DFT results

LDA gives La3IrO7 in Cmcm an electronic DOS in a window of about ±0.4 eV centered on the Fermi energy of 0.496 states/eV per atom, a spin polarization P close to the Fermi level of -18.36 % and a max. atomic spin moment m<sub>s</sub> of 0.796 μB.
LDA predicts that a neutral W vacancy in RhIrMoW in Pmmm, no. 47 (32 atoms per supercell) has an electronic DOS in a window of about ±0.4 eV centered on the Fermi energy of 0.723 states/eV per atom.
HSE predicts that a neutral Nb-on-W antisite (next to 4 V and 4 W) in NbVW2 in F-43m (32-atom cell) has an electronic DOS in a window of about ±0.4 eV centered on the Fermi energy of 0.783 states/eV per atom.
MS-PBEl predicts that Sn substituting for Al in AlIr<sub>3</sub>V<sub>2</sub> in P4/mmm, no. 123 (1 in every 4 substituted) has an electronic DOS in a window of about ±0.4 eV centered on the Fermi energy of 0.754 states/eV per atom.